Computed values

Calculations on an O atom (bonded to 1 In and 2 Ga; 2.89 Å from the defect) at interstitial H (charge -1; as a hydroxyl; nearest metals Ga at 2.5 Å, Zn at 2.7 Å, In at 3.0 Å, In at 3.2 Å and Zn at 3.6 Å) in amorphous InGaZnO$_{4}$ with HSE06 on r2SCAN geometries (remark: such values missed their lab check; a learned potential made the glass; metals trap two of the electrons, and in HSE06 such forms are almost never as stable as charge +1; includes a lasting rearrangement of the glass) yield a quadrupole coupling C_Q of ¹⁷O of 5.30 MHz.